## MnAl2Ge (space group P63/mmc)
PET-OMat-S (machine-learned potential) results
formation enthalpy: -0.2 eV/atom

## Rb₆TeSe₅ (space group P31m)
DFT (LDA) results
formation enthalpy: -0.9 eV/atom

## Mg₃ZnS₄ (space group P4̄3m)
G0W0+BSE results
R(589 nm): 14.62 %
n(589 nm): 2.238

## Sr₂LiAgIn₄Sn₂ (space group Amm2), 1/1 superlattice
PET-OMat-S (machine-learned potential) results
incompressibility: 35 GPa

## Cs2MoI3Br3 (space group P3m1), 1 + 1 superlattice
MS-PBEl results
total magnetic moment per atom: 0.2 μ_B/atom

## Mn₂Fe₄SnSi (space group P4/nmm), 2/2 superlattice
DFT (PBEsol) results
DOS within ~0.4 eV of E_F: 0.893 states/eV per atom
largest local spin magnetic moment μ_spin: 2.605 Bohr magnetons
MAE (positive for easy axis): 0.007 meV/atom
MAE per unit volume (positive for easy-axis anisotropy): 0.097 MJ/m³
local orbital moment on the most magnetic species: 0.016 Bohr magnetons

## La4Zn2Al (space group R-3m)
hybrid DFT (HSE06) results
formation enthalpy: -0.2 eV/atom

## Hf₂Ti₂Fe₃Ir (space group P4mm), 2/2 superlattice
DFT (LDA) results
computed band gap: 0.0 eV

## EuFCl (space group P4/nmm)
PBEsol+SOC results
computed band gap: 0.3 eV

## LaAlTeSe (space group P1), 2/2 superlattice
DFT (r2SCAN) results
mass density: 5.648 g/cm³
mean NN distance: 2.727 Å
a: 4.401 Å
unit-cell parameter b: 6.168 Å
c-axis lattice parameter: 8.592 Å
average distance between each Te atom and its closest neighbour: 2.732 Å

## LaAuO3 (space group Ama2)
rSCAN results
strong-absorption onset (α = 10 μm⁻¹): 2.818 eV
R(589 nm): 20.11 %
n(589 nm): 2.626
Im(ñ) at 589 nm: 0.003
n(193 nm): 1.999
Im(ñ) at 193 nm: 0.917

## LaFI₂, nanosheet, 180°-twisted bilayer, I-on-F stacking
DFT (LDA) results
valence band maximum below the vacuum level: 6.7 eV

## NiSiGe (space group P4/nmm), 1/1 superlattice
hybrid DFT (HSE06) results
DOS within ~0.4 eV of E_F: 0.254 states/eV per atom

## Pb₂H₂O₂ClBr (space group P3m1)
DFT (PBEsol) results
transverse elastic wave velocity in the polycrystal: 1.402 km s⁻¹
Θ_D (elastic): 176.6 K

## delafossite copper scandium oxide (space group R3̄m)
hybrid DFT (HSE06) results
median energy of optical excitations: 7.752 eV

## YGaSiGe (space group P4/mmm), 2/2 superlattice
hybrid DFT (HSE06) results
formation enthalpy: -0.4 eV/atom